crystal  system  method  remark  result
H/Si(110)  reaction GeCl4(g) + H* → GeCl3* + HCl(g) (exchange with a surface group; the two bonds swap partners) at a surface Si atom, slab area 1.25 nm² per cell  HSE06-D3(BJ)//r²SCAN+rVV10  not checked against measurements  forward barrier from the adsorbed state 2.36 eV; ETS relative to the separated reactants 1.92 eV; Ea,rev (from adsorbed products) 2.38 eV; maximum rise in energy from any state to a later one on the full reaction and desorption profile 2.36 eV
amorphous SiO₂ with a surface OH concentration of 4.1 × 10¹⁴ cm⁻²  etch step (*O)2Si(OH)2 + HCOOH(g) → (*O)Si(OCHO)(OH)2 + *OH (HCOOH breaking the Si-O back bond; once the site has reacted with 1 H2O), Si site, reactant r(Si-O) = 1.61, 1.63, 1.63, 1.63 Å, rupture of the 1.63 Å bond, A_cell = 1.45 nm²  HSE06-D3(BJ)//r²SCAN+rVV10 with a ωB97M-V cluster correction  r2SCAN+rVV10 missed its lab check on barriers; one patch of a glass that a learned potential made; one site of one small amorphous model; the surface is metastable, as it has a lower form  forward barrier from the adsorbed state 1.47 eV; barrier height relative to the separated reactants 0.63 eV; reverse activation barrier 0.61 eV
otherwise hydrogen-covered silicon (110) surface  reaction GeH4(g) → GeH3* + H* (dissociative adsorption; GeH3 goes to the Si atom and H to the Ge atom) at two bonded surface atoms (bare Si and bare Ge), periodic surface cell, 1.25 nm²  rev-vdW-DF2//r²SCAN+rVV10  r2SCAN+rVV10 missed its lab check on barriers; a lower path may exist; one fragment hasn't reached its own site  Ea (relative to the adsorbed state) 0.58 eV; transition state energy with respect to the isolated reactants 0.25 eV; energetic span δE, max(Ej − Ei) with state j after state i 0.58 eV